crystal	space group	functional	remark	ballistic conductance per area (across the (001) plane) [×10¹⁵ S/m²]	ballistic conductance per area (across the (100) plane) [×10¹⁵ S/m²]	ballistic conductance per area (across the (010) plane) [×10¹⁵ S/m²]	ballistic conductance per area (across the (110) plane) [×10¹⁵ S/m²]	ballistic conductance per area (across the (101) plane) [×10¹⁵ S/m²]	ballistic conductance per area (across the (011) plane) [×10¹⁵ S/m²]
monoclinic CoGe	C2/m	LAK	not checked against measurements	0.429	0.319	0.943	0.903	0.419	0.831